First-principles data

1. thermal ALD of Ru on Ru(0001) from Ru(CH2CHCH2)2(cod), then O2, then CH3OH, doses: 10 Pa for 2 s then 100 Pa for 10 s then 100 Pa for 10 s, with 5 s purges, cod: 1,5-cyclooctadiene: a mean-field microkinetic model on RPBE//rev-vdW-DF2 (worse than guessing on published processes) (remark: this model missed its lab check; the model has no sink for the precursor's carbon, so any that stays limits growth; etching; that may be false, as this functional puts deposition too far uphill; etching may be this functional's error) net Ru growth per cycle (400 °C) -1.1 atoms/nm²